Si2Sb3AsO14 (P3)
functional: SevenNet-0 (machine-learned potential)
incompressibility: 51 GPa

CdI2-type MgI2 (P-3m1)
functional: rev-vdW-DF2
incompressibility: 18 GPa

PtIr2PdGe2Si2 (Pm)
functional: MACE-MPA-0 (machine-learned potential)
incompressibility: 174 GPa

LiAgCl2 (Pmmn)
functional: PET-MAD-S 1.6 (machine-learned potential)
incompressibility: 39 GPa

TaWO4 (P-42_1m)
functional: SevenNet-l3i5 (machine-learned potential)
remark: doubtful: it relaxed to a cell whose proportions differ from the given one's by over 8%
incompressibility: 212 GPa

InGa3Sb2As2 (Amm2)
functional: PBE
incompressibility: 49 GPa

In2SeS (Pmn21)
functional: PBEsol
incompressibility: 33 GPa

InGa2Al2AsP4 (Cm)
functional: GFN1-xTB (tight binding)
incompressibility: 69 GPa

CsPbBrCl2 perovskite (P4/mmm)
functional: PBEsol
incompressibility: 24 GPa

CoNiTiSnO6 (R3)
functional: rigid-ion Morse (force field)
incompressibility: 156 GPa

Mg3Zn3Te5Se (P31m)
functional: PET-OMat-S+D3(BJ) (machine-learned potential)
incompressibility: 43 GPa

InGaNSb (P3m1)
functional: PET-OMat-S (machine-learned potential)
incompressibility: 63 GPa

La3TeS2 (I4/mmm)
functional: r2SCAN
incompressibility: 71 GPa

TiCrTa2O8 (Imm2)
functional: CHGNet 0.3.0 (machine-learned potential)
incompressibility: 131 GPa

TaNb3 (Fm-3m)
functional: PBE
incompressibility: 177 GPa

Ta2Nb3VN6 (P3)
functional: MACE-MPA-0 (machine-learned potential)
incompressibility: 260 GPa

Al3Ga5Te2Se3S3 (P3m1)
functional: PET-OMat-S+D3(BJ) (machine-learned potential)
incompressibility: 31 GPa

MgCdSi2As4 (I-4)
functional: PBEsol
incompressibility: 65 GPa

Bi4PO4Cl (C2/m)
functional: PBE
incompressibility: 47 GPa

Ti2CN (P4/mmm)
functional: PBEsol
incompressibility: 286 GPa

SnGeO4 (Cmmm)
functional: rigid-ion Morse (force field)
incompressibility: 247 GPa

SrCa3 (Pm-3m)
functional: PBE
remark: doubtful: differences from other cells or methods may come from unequal k-meshes, smearings or other settings
incompressibility: 16 GPa

Cs4Si2As3P (Cm)
functional: MACE-MPA-0 (machine-learned potential)
incompressibility: 23 GPa

AgCuAl2 (R3m)
functional: PBE
incompressibility: 96 GPa